Crystal  Space group  System  Method  Remark  Result
adsorbate-free Mo (110) facet  -  N atom (bonded to 2 H and C, and to Mo of the surface) of intact adsorbed tBuNH2, coverage 0.89 per nm²  r²SCAN ΔSCF on r²SCAN+rVV10 geometries  not checked against measurements  core-level N 1s binding-energy shift (relative to N bonded to 2 H and C in gaseous tBuNH2, after adding the adsorbate-free surface's work function) -0.16 eV; initial-state part of the N 1s shift (relative to N bonded to 2 H and C in gaseous tBuNH2, after adding the adsorbate-free surface's work function) 2.80 eV; final-state (screening) part of the N 1s shift (relative to N bonded to 2 H and C in gaseous tBuNH2, after adding the adsorbate-free surface's work function) -2.96 eV
bare Pt(111)  -  reaction SiH2Cl* → SiH2* + Cl* (further dissociation; following SiH2Cl2 → SiH2Cl* + Cl*; the grafted Si is bonded to one Pt of the surface), 1.07 nm² cell  r²SCAN+rVV10  its electronic state is in doubt  TS bond length of the Si–Cl bond that is cleaved 2.74 Å; lower bound on ν_imag at the transition state 99 cm-1
a-InGaZnO4 (low density, 4.75 g/cc)  -  O atom (of a hydroxyl; neighbours Ga at 2.04 Å (which has 5 O), In at 2.26 Å (5 O), In at 2.42 Å (6 O); H at 0.976 Å; 0.98 Å from the defect) at interstitial H (charge +1; as a hydroxyl; nearest metals Ga at 2.5 Å, In at 2.8 Å, In at 2.9 Å, In at 3.0 Å and In at 3.0 Å), 1 eV broadening, energy scale calibrated to ZnO's measured peak  LAK with a full core hole on r²SCAN geometries  not checked against measurements; a learned potential made the glass; includes a lasting rearrangement of the glass  O K-edge absorption intensity at the top of peak 1 of 2 (as a cross section) 1.81 Mb; cross section at the 2nd of 2 maxima in the O K-edge NEXAFS 0.50 Mb
4H-SiC  P63mc  Mg on Si's site next to interstitial F, 4H polytype, charge +1, spin 1, on the quasi-cubic site of Si, about Cs symmetry, nucleus: F with 1 C at 1.45 Å and 1 Mg at 1.78 Å, part of the defect, 2.53 Å from the atom with the most spin  PBEsol on HSE06 geometries  in a test radical the isotropic part was over 25% off the all-electron value  ¹⁹F isotropic hfc constant 19.3 MHz; ¹⁹F dipolar hyperfine coupling T (A∥ = A_iso + 2T) 21.7 MHz
bare (0001)-oriented Ru  -  band of the C-H stretch of CH3 bonded to Al and Ru (one mode per cell) at the reacting site after the step AlMe3 → AlMe2* + Me*, 1.0 nm² cell  rev-vdW-DF2  the product may have lower forms  bond length averaged over the stretching bonds 1.109 Å
HfO2  Pca2_1  oxygen self-interstitial, net spin 0 μB at charge 0 and 1 μB at charge -1  HISS + one-dimensional multiphonon theory with HSE06 coupling  a lower electronic state was found; one charge is never the lowest (negative U); from an extrapolated curve; such values missed their lab check badly, and real capture can be far faster  direct nonradiative multiphonon electron capture cross section at T = 300 K, initial charge state 0 1.2e-16 cm²
gaseous tin dichloride (SnCl2)  -  Sn atom (bonded to 2 Cl), isolated molecule  all-electron r²SCAN ΔSCF on r²SCAN+rVV10 geometries  -  core-level Sn 3d5/2 binding-energy shift (relative to Sn bonded to 4 C in gaseous SnMe4) 2.91 eV
HfZrO4  Pc  silver dopant on a hafnium site, polar orthorhombic phase, Hf and Zr in alternate (001) planes, charge 0, spin 1/2, about C1 symmetry, nucleus: Zr with 7 O at 2.09 to 2.26 Å, 2.09 Å from the atom with the most spin  r²SCAN on HSE06 geometries  hardly checked against measurements for such a metal; the isotropic part is numerically unsure by about 3 MHz; the isotropic part lacks core polarization; in a test radical the isotropic part was over 25% off the all-electron value  isotropic component of the ⁹¹Zr hyperfine tensor 8.38 MHz
Cr/Rh(100) (single adatom)  -  -  RPBE  the same calculation in r2SCAN+rVV10 missed its lab check on barriers; functionals disagree on its spin  activation energy for adatom hopping along the easiest direction 0.616 eV
polar orthorhombic (Pca21) Hf0.5Zr0.5O2 with Sc on 6.25% of the cation sites and Cl on 3.12% of the anion sites  -  stress-free, one quasi-random Hf15Zr15Sc2O62Cl2 cell, uniform polarization reversal through the tetragonal structure  LDA  not checked against measurements; the tetragonal structure is distorted  energy barrier for polarization reversal 84.9 meV per formula unit; reaction energy of polarization switching, E_final − E_initial, without dopant rearrangement 21.3 meV per formula unit; Psp (half the switching charge along c) 54.8 μC cm⁻²
AlN  -  germanium dopant on an aluminum site neighboring a carbon dopant on a nitrogen site, charge -1, spin 1/2, about Cs symmetry, nucleus: Al with 4 N at 1.85 to 1.91 Å, 3.16 Å from the atom with the most spin, mean of 2 alike  PBEsol on HSE06 geometries  this charge is never the stable one  e²qQ/h of ²⁷Al -2.64 MHz; Voronoi spin population of the atom 0.009 electrons
V_O near the orthorhombic Hf0.5Zr0.5O2(100)/amorphous Al2O3 interface  -  0.7 Å into the amorphous Al2O3 from interface 1, at a site bonded to 2 Al + 1 Hf  HSE06  one site in one model; the glass itself may hold the carrier; this method missed its lab check  ε_vert(0 → +1) − E_VBM(orthorhombic Hf0.5Zr0.5O2) 3.44 eV; E_relax after vertical transition (0 → +1) 1.32 eV; offset ΔQ of the potential energy minima in the configuration coordinate diagram, +1/0 3.3 amu^½ Å
α-cristobalite SiO2(101) with 4.9 single silanols per nm²  -  C atom (in a molecule with no bond to the surface; bonded to 3 H and C; one of 3 alike) of intact adsorbed tBuNH2, coverage 0.61 per nm²  HSE06 ΔSCF on r²SCAN+rVV10 geometries  its lab check passed, but had no case like this  binding energy Eb of the carbon 1s level with respect to the vacuum level of the surface without adsorbates (calibrated to one measured line) 290.43 eV
non-crystalline In-Zn oxide of metal composition In:Zn = 1:3  -  Zn atom (bonded to 4 O; 3.92 Å from the defect) at an O vacancy (charge 0; the missing O was bonded to 4 Zn; nearest metals Zn at 1.6 Å, Zn at 1.8 Å, Zn at 1.9 Å, Zn at 2.1 Å and Zn at 3.5 Å)  r2SCAN  not checked against measurements; a learned potential made the glass; with the core hole its sign may differ  Zn 1s binding energy shift in the initial-state approximation, relative to the Zn mean in the pristine film -0.30 eV; initial-state chemical shift of the Zn 1s XPS binding energy from the same atom's defect-free value 0.02 eV
polar orthorhombic (Pca21) Hf0.5Zr0.5O2 with Ba on 3.12% of the cation sites and compensating vacancies on 1.56% of the O sites  -  (111) film at +1% biaxial strain, one quasi-random Zr16Hf15BaO63 cell, uniform polarization reversal through the tetragonal structure  r²SCAN+rVV10  not checked against measurements; the reversed state isn't stable  ΔE‡ to reach the t phase 42.6 meV per formula unit
amorphous In-Ga-Zn oxide (In:Ga:Zn = 5:1:3)  -  In atom (bonded to 5 O at 2.08 to 2.28 Å), defect-free, quenched sample 5  r2SCAN  such values missed their lab check, which had only other elements; a learned potential made the glass; the sign means little, as η is near 1  indium-115 quadrupolar coupling C_Q -125 MHz; electric field gradient asymmetry parameter 0.93
diffusion of the interstitial F in bulk RuAl  -  -  RPBE  the same calculation in r2SCAN missed its lab check  migration energy 0.10 eV
beta-Ga2O3  C2/m  oxygen vacancy neighboring a beryllium dopant on a gallium site, charge 0, spin 1/2, on the Ga site with 4 O at a mean 1.84 Å and the O site with 3 Ga at a mean 1.91 Å, about Cs symmetry, nucleus: Ga with 5 O at 1.93 to 2.07 Å, with the most spin, mean of 2 alike  r²SCAN on HSE06 geometries  this charge is never the stable one; the isotropic part lacks core polarization; in a test radical the isotropic part was over 25% off the all-electron value  ⁶⁹Ga isotropic hyperfine coupling 1210 MHz; ⁶⁹Ga anisotropic hyperfine parameter b (A∥ = a + 2b) 32.0 MHz
Ga on Sn's site in free-standing monolayer SnSe (puckered)  -  -  dielectric-dependent range-separated hybrid r²SCAN  such values missed their lab check  (-1/+1) transition level above the valence band 1.05 eV; (-1/+1) transition level below the conduction band 1.14 eV; (+1/-1) charge transition level relative to the vacuum level -4.03 eV
a-La2O3/a-SiO2 interface with a nearby oxygen vacancy  -  1.6 Å into the amorphous SiO2 from interface 1, at a site bonded to 2 Si  HSE06  one site in one model  total spin magnetic moment (q = 0) 0.00 μ_B; shortest distance between Si atoms on opposite sides of the vacancy, charge state 0 2.44 Å
interstitial O near the a-Al2O3/a-In3GaZn2O8 interface  -  2.4 Å into the amorphous In3GaZn2O8 from interface 1, bonded to 2 Ga + 1 O at charge +2, bonded to 2 Ga + 1 Zn at charge -2  HSE06  one site in one model; the defect moves or rebonds away from this site; this method missed its lab check; includes rebonding  vertical trap level ET − EV(a-In3GaZn2O8) for charge +1 → 0 2.82 eV; E_relax after vertical transition (+1 → 0) 1.71 eV; offset ΔQ of the potential energy minima in the configuration coordinate diagram, +1/0 5.2 amu^½ Å
short-circuited IrO2(100)/Hf0.5Zr0.5O2(001)/IrO2(100) capacitor with a polar Pca2_1 film and O-terminated electrodes  -  8 cation planes thick, ordered alloy, rutile IrO2 strained to fit the film, abrupt single-domain model, polarization counted from cubic fluorite, with 1/2 O added and 1/2 H added for each outermost cation at its top interface, polarized away from the top interface  r²SCAN+rVV10  not checked against measurements; the reference film became distorted at an interface  change in electron barrier height at the top interface relative to the stoichiometric interface 0.23 eV
KTaO3  Pm-3m  cubic perovskite structure, in tension along [111], other stresses relaxed  r2SCAN  run without spin, though a magnetic state lies lower at the highest stress; past the first instability in r2SCAN  true stress at 1% elongation 2.73 GPa; true stress at 2.5% elongation 6.73 GPa; true stress at 5% elongation 13.2 GPa; true stress at 7.5% elongation 19.5 GPa; true stress at 10% elongation 25.5 GPa; true stress at 12.5% elongation 31.2 GPa
amorphous In-Ga-Zn oxide (In:Ga:Zn = 4:1:1)  -  In atom (neighbours O at 2.11, 2.15, 2.25, 2.30 and 2.55 Å; H at 1.80 Å; nearest metal In at 3.15 Å; 1.8 Å from the defect) at an O vacancy holding one H (charge -1; as H on metal; the missing O was bonded to 4 In; nearest metals In at 1.9 Å, In at 1.9 Å, In at 2.2 Å, In at 2.7 Å and In at 3.9 Å)  LAK ΔSCF on r²SCAN geometries  not checked against measurements; a learned potential made the glass; it may ionize in a larger cell; metals trap two of the electrons, and in HSE06 such forms are almost never as stable as charge +1; without the cell's charged background, about 0.2 eV higher per unit of positive charge  In 3d BE shift vs. mean In BE of the defect-free film -0.11 eV